[r²SCAN] Na3Sn (Pm-3m, cubic): volume = 28.7 Å³/atom
[r²SCAN] BeWO4 (F-43m, cubic): electronic permittivity = 2.35, lowest optical vibration at Γ = 23 cm⁻¹, highest vibration at Γ, with the longitudinal shift = 1096 cm⁻¹
[r²SCAN, static, by perturbation theory] ScOF (Pmn2_1, orthorhombic): powder-averaged static d = 5.57 pm/V, largest static d for like polarisations = 8.81 pm/V
[PET-OMAD, Reuss's bound at 300 K (on a structure that the potential relaxed and DFT didn't)] K2HgSiSe4 (I-42m, tetragonal): Reuss bulk modulus at 300 K by a learned potential = 20 GPa
[r²SCAN+rVV10] LaH (P4_2/mmc, tetragonal): energy of formation = -0.54 eV/atom
[r²SCAN] ZrNbS4 (P2/m, monoclinic): net moment = 0.00 μB/atom
[PBEsol with the coupling to phonons] Ba2Tl3Ga (Cm, monoclinic): Sommerfeld coefficient γ = 4.15 mJ/(mol K²)
[r²SCAN] Li3MgNpO6 (C2, monoclinic): energy of formation = -2.55 eV/atom